{"formula": "CaLaPt2", "sg": "Amm2", "xc": "DFT-r2SCAN", "calcium electric field gradient (Vzz) [×10²¹ V/m²]": -0.35, "EFG asymmetry (Ca)": 0.20, "absolute value of eQV_zz/h at the calcium nucleus [MHz]": 0.345, "highest zero-field quadrupole resonance frequency of the Ca nuclei [MHz]": 0.074, "lanthanum electric field gradient (Vzz) [×10²¹ V/m²]": 1.70, "EFG asymmetry (La)": 0.56}